Calculated properties

Zr on Mo's site beside O on S's site in free-standing monolayer 2H-MoS2 by HSE (remark: such sites, shapes and spins missed their lab check) => shortest O–Mo bond length, charge state -1 2.04 Å, Bader charge of the O atom in charge state -1 -1.15 e, total spin moment, charge state -2 0.0 Bohr magnetons, shortest Zr–O bond length, charge state -2 2.11 Å, Bader charge of the Zr atom in charge state -2 1.99 e, shortest O–Mo bond length, charge state -2 2.03 Å